Simulation summary

## free-standing brookite TiO2 nanosheet with (010) faces and 5 cation layers, indexed with a = 9.2 Å, b = 5.4 Å, c = 5.1 Å, no adsorbates
r²SCAN+rVV10 results
remark: not checked against measurements; these methods wrongly put other TiO2 phases below rutile
energy above the bulk P42/mnm rutile phase: 359.1 meV per cation
energy of the parent bulk crystal relative to bulk rutile (P42/mnm): -15.8 meV per cation